Calculated properties

| crystal | system | theory | remark | result |
|---|---|---|---|---|
| (101)-oriented alpha-cristobalite SiO2 with a silanol number of 4.9 OH/nm2 (all single silanols) | reaction Si-O-H* + AlMe3 → Si-O-AlMe2* + CH4 (next cycle's ligand exchange; following O-H* + SiCl4 → O-SiCl3* + HCl and then O-SiCl3* + H2O → O-SiCl2(OH)* + HCl and then O-SiCl2(OH)* + H2O → O-SiCl(OH)2* + HCl and then O-SiCl(OH)2* + H2O → O-Si(OH)3* + HCl; the grafted Si is bonded to one O of the surface), 1.63 nm² cell | transition-state theory on r2SCAN+rVV10 | this method missed its lab check on barriers | log10 of the rate constant of crossing the barrier in s⁻¹ (from the adsorbed state, 100 °C) 7.0; log10 of the rate constant of crossing the barrier in s⁻¹ (from the adsorbed state, 200 °C) 8.4; log10 of the rate constant of crossing the barrier in s⁻¹ (from the adsorbed state, 300 °C) 9.2; log10 of the rate constant of crossing the barrier in s⁻¹ (from the adsorbed state, 400 °C) 9.8 |
| NH2/NH-terminated β-Si3N4(0001) (6.0 NH2/nm², 6.0 NH/nm²) | etch step (*N)SiF3 + HCl(g) + NH3(g) → *NH + NH3(g) + SiClF3(g) (HCl breaking the last Si-N back bond, with NH3 as the proton's relay; once the site has reacted with 2 HF), 1.50 nm² cell | transition-state theory on RPBE//r2SCAN+rVV10 | r2SCAN+rVV10 missed its lab check on barriers; a higher saddle may lie on the way; a proton is already shared or passed in the adsorbed state | log10 of the rate constant of crossing the barrier in s⁻¹ (from the adsorbed state, 25 °C) -10.3; log10 of the rate constant of crossing the barrier in s⁻¹ (from the adsorbed state, 250 °C) -0.6; log10 of the rate constant of crossing the barrier in s⁻¹ (from the adsorbed state, 600 °C) 4.6 |
| otherwise clean Si(001)-2×1 | reaction SnH3* → SnH2* + H* (decomposition of an adsorbed fragment; the group's H moves to a surface Si atom that is three or more bonds from its site, and its Sn atom bonds to a surface Si atom that is two bonds from its site) at the two atoms of one dimer (Si-SnH3 and Si-H), 2.36 nm² cell | transition-state theory on r2SCAN+rVV10 | this method missed its lab check on barriers; a state with two lone dangling bonds may have a lower, spin-polarized form | log10 of the rate constant of crossing the barrier in s⁻¹ (400 °C) 10.7; log10 of the rate constant of crossing the barrier in s⁻¹ (600 °C) 11.0; log10 of the rate constant of crossing the barrier in s⁻¹ (800 °C) 11.2; log10 of the rate constant of crossing the barrier in s⁻¹ (1000 °C) 11.3 |
| otherwise clean Ge(001)-(2×1) surface | reaction SnH2* → SnH* + H* (decomposition of an adsorbed fragment; the group's H moves to a surface Ge atom that is two bonds from its site) bridging the two atoms of one dimer (Ge and Ge), 2.56 nm² cell | transition-state theory on rev-vdW-DF2//r2SCAN+rVV10 | r2SCAN+rVV10 missed its lab check on barriers | log10 of the rate constant of crossing the barrier in s⁻¹ (300 °C) 9.9; log10 of the rate constant of crossing the barrier in s⁻¹ (400 °C) 10.2; log10 of the rate constant of crossing the barrier in s⁻¹ (500 °C) 10.5 |
| (0001) surface of α-Al2O3, hydroxylated with 15.3 bridging OH per nm² | reaction O-H* + Ge2H6 → O-GeH3* + GeH4 (first ligand exchange; GeH3 = germyl), 1.37 nm² cell | transition-state theory on rev-vdW-DF2//r2SCAN+rVV10 | r2SCAN+rVV10 missed its lab check on barriers | log10 of the rate constant of crossing the barrier in s⁻¹ (from the adsorbed state, 300 °C) -1.8; log10 of the rate constant of crossing the barrier in s⁻¹ (from the adsorbed state, 400 °C) 0.2 |